Calculated properties

heavily phosphorus-doped AlN (P63mc, 2.78% of the nitrogen replaced, 1.3×10²¹ dopant atoms/cm³), non-SOC calculation, ordered array of neutral impurities, host at its undoped r2SCAN lattice constants
functional: LAK on r²SCAN geometries
remark: not checked against measurements; the valence band edge is ill-defined
theoretical mean energy of the P p level in the gap above the valence band edge: 0.49 eV
theoretical low-energy edge of the P p gap level, E − EV: 0.15 eV
theoretical upper edge of the P-p gap band vs. VBM: 0.73 eV
occupancy of the P p level in the band gap: 100 %
projected weight on P of the P p-orbital gap state: 36 %